Al(C₂H₅)Cl₂ on the Al-terminated (10-11) surface of Ni₂Al₃ was studied in r2SCAN+rVV10//rev-vdW-DF2 (remark: the same calculation in rev-vdW-DF2 missed its lab check on binding energies), where its adsorption free energy in the harmonic approximation at 200 °C and 10 Pa equals -1.16 eV, its adsorption free energy in the harmonic approximation at 300 °C and 10 Pa equals -0.89 eV and its adsorption free energy in the harmonic approximation at 400 °C and 10 Pa equals -0.62 eV.
CH2CCHCCH adsorbed on Al/Cu-terminated η2-CuAl(001) (axes b < c < a) was studied in r2SCAN+rVV10//rev-vdW-DF2 (remark: the same calculation in rev-vdW-DF2 missed its lab check on binding energies), where its adsorption free energy in the harmonic approximation at 200 °C and 10 Pa equals -1.54 eV, its adsorption free energy in the harmonic approximation at 300 °C and 10 Pa equals -1.22 eV and its adsorption free energy in the harmonic approximation at 400 °C and 10 Pa equals -0.91 eV.
Al(N(CH3)2)Cl2 adsorbed on Al/Cu-terminated θ-CuAl2(101) was studied in RPBE//rev-vdW-DF2 (remark: the same calculation in rev-vdW-DF2 missed its lab check on binding energies), where its adsorption free energy in the harmonic approximation at 200 °C and 10 Pa equals 0.43 eV, its adsorption free energy in the harmonic approximation at 300 °C and 10 Pa equals 0.71 eV and its adsorption free energy in the harmonic approximation at 400 °C and 10 Pa equals 0.98 eV.
NH3 adsorbed on Al/Ru-terminated RuAl(110) was studied in rev-vdW-DF2 (remark: this method missed its lab check on binding energies), where its adsorption free energy in the harmonic approximation at 200 °C and 10 Pa equals 0.05 eV, its adsorption free energy in the harmonic approximation at 300 °C and 10 Pa equals 0.27 eV and its adsorption free energy in the harmonic approximation at 400 °C and 10 Pa equals 0.48 eV.
Within rev-vdW-DF2, AlF adsorbed on Al-terminated D023-ZrAl₃(110) (remark: this method missed its lab check on binding energies) is found to have an adsorption free energy in the harmonic approximation at 200 °C and 10 Pa of -0.51 eV, an adsorption free energy in the harmonic approximation at 300 °C and 10 Pa of -0.28 eV and an adsorption free energy in the harmonic approximation at 400 °C and 10 Pa of -0.06 eV.
Within rev-vdW-DF2, Hf/N-terminated HfN(100) with adsorbed cyclo-C(CH₃)CH₂CH₂CH₂CH (remark: this method missed its lab check on binding energies) is found to have an adsorption free energy in the harmonic approximation at 200 °C and 10 Pa of 0.28 eV, an adsorption free energy in the harmonic approximation at 300 °C and 10 Pa of 0.56 eV and an adsorption free energy in the harmonic approximation at 400 °C and 10 Pa of 0.84 eV.
cyclo[CH(SiH3)CHCHCHCH] adsorbed on Ni/Si-terminated NiSi(010) (axes b < a < c) was studied in optB88-vdW//rev-vdW-DF2 (remark: the same calculation in rev-vdW-DF2 missed its lab check on binding energies), where its adsorption free energy in the harmonic approximation at 200 °C and 10 Pa equals -0.92 eV, its adsorption free energy in the harmonic approximation at 300 °C and 10 Pa equals -0.59 eV and its adsorption free energy in the harmonic approximation at 400 °C and 10 Pa equals -0.27 eV.
atomic F adsorbate/Ir(100) system was studied in optB88-vdW//rev-vdW-DF2 (remark: the same calculation in rev-vdW-DF2 missed its lab check on binding energies), where its adsorption free energy in the harmonic approximation at 200 °C and 10 Pa equals -2.85 eV, its adsorption free energy in the harmonic approximation at 300 °C and 10 Pa equals -2.64 eV and its adsorption free energy in the harmonic approximation at 400 °C and 10 Pa equals -2.43 eV.
Within optB88-vdW//rev-vdW-DF2, AlH₂(Me-amd)* on Al–Ni-terminated NiAl(110) (Me-amd: N,N'-dimethylacetamidinate) (remark: the same calculation in rev-vdW-DF2 missed its lab check on binding energies) is found to have an adsorption free energy in the harmonic approximation at 400 °C and 10 Pa of -0.20 eV.
Within RPBE//rev-vdW-DF2, adsorbed CH₃N(CH₃)CH₂CH₂NCH₂ on Co/Si-terminated CoSi₂(110) (remark: the same calculation in rev-vdW-DF2 missed its lab check on binding energies) is found to have an adsorption free energy in the harmonic approximation at 200 °C and 10 Pa of 0.63 eV, an adsorption free energy in the harmonic approximation at 300 °C and 10 Pa of 0.96 eV and an adsorption free energy in the harmonic approximation at 400 °C and 10 Pa of 1.28 eV.
Within optB88-vdW//rev-vdW-DF2, HI adsorbed on Mo/Si-terminated tetragonal MoSi2(110) (remark: the same calculation in rev-vdW-DF2 missed its lab check on binding energies) is found to have an adsorption free energy in the harmonic approximation at 200 °C and 10 Pa of 0.27 eV, an adsorption free energy in the harmonic approximation at 300 °C and 10 Pa of 0.49 eV and an adsorption free energy in the harmonic approximation at 400 °C and 10 Pa of 0.70 eV.